Calculated properties

Formula & Symmetry & Case & Functional & Remark & Result \\
\hline
LaSc3 & Cmmm & - & HSE06 & - & lowest zone-center optical phonon frequency (negative if imaginary) 66.92 cm^-1 \\
AgTlTe & Cmcm & - & MACE-MPA-0 (machine-learned potential) & doubtful: it relaxed to a cell whose proportions differ from the given one's by over 8% & lowest zone-center optical phonon frequency (negative if imaginary) 14.74 cm^-1 \\
Au$_2$SnS$_2$Se & Cmc2$_1$ & - & PBEsol & - & lowest zone-center optical phonon frequency (negative if imaginary) 27.05 cm^-1; average high-frequency dielectric constant 8.214; long-wavelength index of refraction (isotropic average) 2.866 \\
Ga$_3$BP$_4$ & P$\bar{4}$m2 & (001) biaxial strain, ε = +0.75% & GFN1-xTB (tight binding) & - & lowest zone-center optical phonon frequency (negative if imaginary) 74.22 cm^-1 \\
GeCl$_3$ & R$\bar{3}$ & using the SiCl$_3$ cell parameters & HSE06+D3 & - & lowest zone-center optical phonon frequency (negative if imaginary) 31.45 cm^-1 \\
TiNbP$_2$ & P$\bar{3}$m1 & - & r2SCAN & - & lowest zone-center optical phonon frequency (negative if imaginary) 210.9 cm^-1; e-ph resistivity at 300 K (I ∥ ab) 40.41 μΩ cm; ρ$_{ph}$(300 K) along c 31.74 μΩ cm; λ$_{ep}$ 0.516; conduction-electron mean free path at 300 K 3.197 nm \\
LaRuRh & Imma & - & PBEsol & - & lowest zone-center optical phonon frequency (negative if imaginary) 76.13 cm^-1 \\
HfTiCu & I4mm & - & PET-MAD-S 1.6 (machine-learned potential) & - & lowest zone-center optical phonon frequency (negative if imaginary) 133.7 cm^-1 \\
strontium gallate & Pnma & - & PBEsol & - & lowest zone-center optical phonon frequency (negative if imaginary) 83.92 cm^-1; average high-frequency dielectric constant 4.457; long-wavelength index of refraction (isotropic average) 2.111 \\
Ni$_4$Zn$_3$Al & I4/mmm & under an applied pressure of 2.5 GPa & HSE06 & - & lowest zone-center optical phonon frequency (negative if imaginary) 162.3 cm^-1 \\
Sr$_2$SH$_2$ & P$\bar{3}$m1 & - & PBEsol & - & lowest zone-center optical phonon frequency (negative if imaginary) 101.1 cm^-1; average high-frequency dielectric constant 4.269; long-wavelength index of refraction (isotropic average) 2.066; refractive index difference n$_e$ − n$_o$ 0.008 \\
Ni4N & Pm-3m & +2.4% biaxial strain in the (001) plane & CHGNet 0.3.0 (machine-learned potential) & - & lowest zone-center optical phonon frequency (negative if imaginary) -110.4 cm^-1 \\